{"compound": "NbC2H6SeCl5", "space_group": "Cmc21", "method": "r²SCAN+rVV10", "E(VB) − E(VB−1) [eV]": 0.00}
{"compound": "rubidium tetrafluoroaurate (RbAuF4)", "space_group": "I4/mcm, no. 140", "method": "r²SCAN", "E(VB) − E(VB−1) [eV]": 0.00}
{"compound": "Ag2Al2SeS3", "space_group": "C2", "method": "r²SCAN", "E(VB) − E(VB−1) [eV]": 0.20}
{"compound": "FrNdZnSe3", "space_group": "Cmcm, no. 63", "method": "r²SCAN+rVV10", "E(VB) − E(VB−1) [eV]": 0.00}
{"compound": "C20H16O2", "space_group": "P-1, no. 2", "method": "r²SCAN+rVV10", "E(VB) − E(VB−1) [eV]": 0.00}
{"compound": "NaBa3Sm3Si6O20", "space_group": "Ama2, no. 40", "method": "r²SCAN", "E(VB) − E(VB−1) [eV]": 0.00}
{"compound": "AgGaO2", "space_group": "Pna21", "method": "r²SCAN", "E(VB) − E(VB−1) [eV]": 0.00}
{"compound": "ZnAl2Se2S2", "space_group": "Pm", "method": "r²SCAN", "E(VB) − E(VB−1) [eV]": 0.68}